First-principles data

Compound, System, Method, Remark, Result
a-SiO2 (4.1 OH/nm²), "reaction [C4H9O3P]H* + Hf(MeCp)2Me(OMe) → [C4H9O3P]Hf(MeCp)2(OMe)* + CH4 (Hf(MeCp)2Me(OMe) = methoxo(methyl)bis(methylcyclopentadienyl)hafnium) at a full inhibitor layer of butylphosphonic acid (bound by BuPO3H2 + OH* → PC4H10O3* + H2O; 3.4 per nm²), 1.45 nm² cell, gas at 10 Pa", transition-state theory on r2SCAN+rVV10, "not checked against measurements; from a constrained structure, not a true saddle; one patch of a glass that a learned potential made; the slab has a lower form; the top may be a constrained point on the way into the layer; with estimated vibrations", Arrhenius activation energy of the reaction from the adsorbed state (250 °C) 1.41 eV; log10 of the prefactor of the reaction from the adsorbed state in s⁻¹ (250 °C) 11.2; log10 of the rate constant of the reaction from the adsorbed state in s⁻¹ (250 °C) -2.4; log10 of the reaction probability per collision (250 °C) -13.6
amorphous Si3N4 with 4.3×10¹⁴ cm⁻² NH2 and 4.3×10¹⁴ cm⁻² NH, "reaction N-H* + WF6 → N-WF5* + HF at a full inhibitor layer of acetic acid (bound by AcOH + NH2* → C2H3O2* + NH3; 4.3 per nm²), 1.16 nm² cell, gas at 10 Pa", transition-state theory on rev-vdW-DF2//r2SCAN+rVV10, not checked against measurements; its edge-sharing tetrahedra may be unusually reactive; one patch of a glass that a learned potential made; the slab has a lower form; with estimated vibrations, Arrhenius activation energy of the reaction from the adsorbed state (400 °C) 1.19 eV; log10 of the rate constant of the reaction from the adsorbed state in s⁻¹ (400 °C) 2.5; log10 of the reverse rate constant in s⁻¹ (400 °C) 2.7; Arrhenius activation energy of desorption of the gaseous product (400 °C) 0.35 eV; log10 of the rate constant of desorption of the gaseous product in s⁻¹ (400 °C) 12.7; log10 of the reaction probability per collision (400 °C) -11.3